Calculated properties

Calculations on BaF4Fe (Cmc2_1) with PBE0 yield a calculated smallest direct gap of 4.71 eV.